* GaAlO3 [R3c], (11-20) surface, 7.4 Å film: PBE+D3 CBM depth below vacuum 4.86 eV